DFT results

Task: estimate the DFT-PBEsol result for the band of the bend of OH bonded to Si (the higher in wavenumber of 2 such; one mode per cell) at the reacting site before the step Ta-O-H* + HfCl4 → Ta-O-HfCl3* + HCl (earlier: TaCl5 binds at O-H and loses Cl as HCl, then H2O replaces the grafted group's Cl with OH, releasing HCl (four times)) on alpha-cristobalite SiO₂ (101) surface carrying 4.9 × 10¹⁴ single silanols/cm² (lateral cell size 1.6 nm²) (remark: not checked against measurements).
Answer: infrared intensity I_⊥ (per cell, field perpendicular to the surface plane) 30 km/mol